Calculated properties

## 2H-VS2 in P63/mmc
rev-vdW-DF2 results
electronic DOS in a window of about ±0.4 eV centered on the Fermi energy: 0.544 states/eV per atom
spin polarization around the Fermi energy: -17.01 %
maximum site-projected spin moment: 0.684 Bohr magnetons

## FeIrB in Fdd2, #43, neutral C_i defect, simulation box of 24 atoms
r²SCAN+rVV10 results
electronic DOS in a window of about ±0.4 eV centered on the Fermi energy: 0.458 states/eV per atom
spin polarization around the Fermi energy: -42.17 %
M_tot per cell: 21.14 Bohr magnetons
maximum site-projected spin moment: 2.932 Bohr magnetons

## WP2 in C2/m, neutral P vacancy (6-fold site), 36-atom cell
DFT-r2SCAN results
electronic DOS in a window of about ±0.4 eV centered on the Fermi energy: 0.391 states/eV per atom

## ordered Ga6Te0.5Se2.5S2 in P2/m, #10
DFT-r2SCAN results
electronic DOS in a window of about ±0.4 eV centered on the Fermi energy: 0.303 states/eV per atom

## MnGa4Al in I4/mcm, neutral H interstitial, 24-atom cell
MS1 results
electronic DOS in a window of about ±0.4 eV centered on the Fermi energy: 0.433 states/eV per atom
spin polarization around the Fermi energy: -12.27 %
M_tot per cell: 6.663 Bohr magnetons
maximum site-projected spin moment: 1.829 Bohr magnetons

## La3Fe2Cu2Si4 in Immm, #71, neutral B_i defect, simulation box of 33 atoms
GAM results
electronic DOS in a window of about ±0.4 eV centered on the Fermi energy: 0.710 states/eV per atom

## Nb3MoAl2C2 in P3m1, #156, vanadium incorporated on the Nb sublattice (site 1 of 3), on 1 of 12 sublattice sites
DFT-HSE06 results
electronic DOS in a window of about ±0.4 eV centered on the Fermi energy: 0.309 states/eV per atom

## ordered SnS1.5Se0.25Te0.25 in P3m1, #156, Al_Sn defect (site 4 of 4), on 1 of 16 sublattice sites
r²SCAN+D3(BJ) results
electronic DOS in a window of about ±0.4 eV centered on the Fermi energy: 0.213 states/eV per atom

## Cu3AsS4 in I-42m, #121
r²SCAN+rVV10 results
electronic DOS in a window of about ±0.4 eV centered on the Fermi energy: 0.170 states/eV per atom

## Zr3GeSi in C2/m, #12, neutral V_Zr defect (next to 2 Ge and 4 Si), simulation box of 30 atoms
DFT-PBEsol results
electronic DOS in a window of about ±0.4 eV centered on the Fermi energy: 0.713 states/eV per atom

## Nb4GeC2Sb in P-6m2, #187
HSE03 results
electronic DOS in a window of about ±0.4 eV centered on the Fermi energy: 0.396 states/eV per atom

## V3PdN in R-3m, #166, S_N defect, on 1 of 7 sublattice sites
DFT-PBEsol results
electronic DOS in a window of about ±0.4 eV centered on the Fermi energy: 1.007 states/eV per atom

## Co2AlGe in Fm-3m, #225, neutral Al_Co defect, simulation box of 32 atoms
DFT-HSE06 results
electronic DOS in a window of about ±0.4 eV centered on the Fermi energy: 0.172 states/eV per atom
spin polarization around the Fermi energy: 7.13 %
maximum site-projected spin moment: 1.223 Bohr magnetons

## Th5Pb4 in P63/mcm, Cd substituting for Pb (8-fold site), 1 in 16
DFT-HSE06 results
electronic DOS in a window of about ±0.4 eV centered on the Fermi energy: 0.606 states/eV per atom

## SrPt3Si2 in P63/mmc, #194, Ir_Pt defect (7-fold site), on 1 of 18 sublattice sites
DFT-r2SCAN results
remark: doubtful
electronic DOS in a window of about ±0.4 eV centered on the Fermi energy: 0.406 states/eV per atom

## BaMg2PtAu in I4mm, #107, neutral Pt_Au defect, simulation box of 25 atoms
mBEEF results
electronic DOS in a window of about ±0.4 eV centered on the Fermi energy: 0.391 states/eV per atom

## SrZn5 in P6/mmm, #191, K_Sr defect, on 1 of 6 sublattice sites
HSEsol results
electronic DOS in a window of about ±0.4 eV centered on the Fermi energy: 0.333 states/eV per atom

## NbNiAl2 in P4/mmm, #123, Cd_Al defect, on 1 of 16 sublattice sites
DFT-PBEsol results
electronic DOS in a window of about ±0.4 eV centered on the Fermi energy: 0.417 states/eV per atom

## Ca2Ni2GaC in Immm, neutral Ca interstitial, 24-atom cell
DFT-PBEsol results
electronic DOS in a window of about ±0.4 eV centered on the Fermi energy: 0.459 states/eV per atom

## NiPS in Pca21, neutral S-on-P antisite, 24-atom cell
HSE12s results
electronic DOS in a window of about ±0.4 eV centered on the Fermi energy: 0.416 states/eV per atom

## MgLa3Al2 in P-3m1, neutral Al vacancy (site 3 of 3), 48-atom cell
DFT-PBEsol results
electronic DOS in a window of about ±0.4 eV centered on the Fermi energy: 0.808 states/eV per atom

## V2Mo7 in P-3m1
DFT-r2SCAN results
electronic DOS in a window of about ±0.4 eV centered on the Fermi energy: 0.537 states/eV per atom

## Ir3InAl2 in P4/mmm, #123
DFT-PBEsol results
electronic DOS in a window of about ±0.4 eV centered on the Fermi energy: 0.250 states/eV per atom

## MoPt3 in P4/mmm, neutral Pt vacancy (next to 12 Pt), 36-atom cell
OFR2 results
electronic DOS in a window of about ±0.4 eV centered on the Fermi energy: 0.874 states/eV per atom